Gd3LuV4O16 (space group C222)
functional: r2SCAN meta-GGA
4f-projected electron count per Lu site in the occupied bands: 14
Lu 4f-band center vs. VBM (occupied states): -1.60 eV
3d-projected electron count per V site in the occupied bands: 2.9
V 3d-band center vs. VBM (occupied states): -2.99 eV
2p-projected electron count per O site in the occupied bands: 4.8
O 2p-band center vs. VBM (occupied states): -1.93 eV

C9H7Cl2NO (space group P-1)
functional: r²SCAN+rVV10
2p-projected electron count per N site in the occupied bands: 3.3
N 2p-band center vs. VBM (occupied states): -7.08 eV
3p-projected electron count per Cl site in the occupied bands: 5.4
Cl 3p-band center vs. VBM (occupied states): -2.04 eV